Simulation summary

Calcium replacing lead in rock-salt lead selenide (Fm-3m) (1 in 16) was studied in DFT-r2SCAN, where its calculated width of the largest electronic gap close to EF equals 0.680 eV and its calculated energy separation between the highest filled and lowest empty states equals 0.680 eV. Experiment gives undoped PbSe (halite, Fm-3m) a band gap of 0.26 eV (298 K). Within MN15, CrCoMgS4 (Imma) is found to have a calculated width of the largest electronic gap close to EF of 3.025 eV, a calculated energy separation between the highest filled and lowest empty states of 3.025 eV and a maximum local spin moment of 3.181 μB. beta-SeO2 (Pmc21) was studied in GW (G0W0 from r2SCAN), where its calculated width of the largest electronic gap close to EF equals 5.670 eV and its calculated energy separation between the highest filled and lowest empty states equals 5.670 eV. Within RS-DDH, Pt substituting for Ni in Li2NiO3 (C2/m) (1 in 8) is found to have a calculated width of the largest electronic gap close to EF of 2.378 eV and a calculated energy separation between the highest filled and lowest empty states of 2.378 eV. SnSiO4 (Cmmm) was studied in mTASK, where its calculated width of the largest electronic gap close to EF equals 4.154 eV and its calculated energy separation between the highest filled and lowest empty states equals 4.154 eV. A neutral vacancy on the magnesium sublattice (site 1 of 2) in ZnMg3O4 (C2/c) (32-atom cell) was studied in DFT-r2SCAN, where its calculated width of the largest electronic gap close to EF equals 4.077 eV and its calculated energy separation between the highest filled and lowest empty states equals 0.000 eV. Within DFT-HSE06, a neutral barium interstitial in PtBa4O6 (R-3c) (44-atom cell) is found to have a calculated width of the largest electronic gap close to EF of 2.336 eV, a calculated energy separation between the highest filled and lowest empty states of 2.336 eV, a total magnetization of the cell of 2 μB and a maximum local spin moment of 0.490 μB. Te substituting for Se in ZnIn2Se4 (P-42m) (1 in 16) was studied in DFT-HSE06, where its calculated width of the largest electronic gap close to EF equals 1.669 eV and its calculated energy separation between the highest filled and lowest empty states equals 1.669 eV. As measured, undoped ZnIn2Se4 (phase not stated) has a band gap of 1.82 eV (one of three discrepant reported values).